Computed values

At the r2SCAN+rVV10 level, polar orthorhombic (Pca21) HfO₂ with Al on 3.12% of the cation sites and P on 3.12% of the cation sites (0 GPa, Hf₃₀AlPO₆₄ quasirandom supercell, single configuration) (remark: a more distorted form of the stress-free polar phase is lower) shows an effective coordination of O atoms of 3.1 and an average bond distance of O to its bonded neighbors of 2.078 Å.